Calculated properties

the gas-phase EI fragmentation MoFCl3 + e⁻ → [MoCl3]⁺ + F + 2e⁻ was studied in PBE0-D3(BJ)//ωB97X-D3(BJ) (remark: not checked against measurements), where its thermochemical threshold energy at 0 K equals 13.53 eV. the gas-phase dissociative electron attachment e⁻ + Ga(hfac) → Ga⁻ + hfac (hfac: hexafluoroacetylacetonato) was studied in PBE0-D3(BJ)//ωB97X-D3(BJ) (remark: not checked against measurements; an atom's spin-orbit lowering may be too small), where its thermochemical threshold energy at 0 K equals 4.22 eV.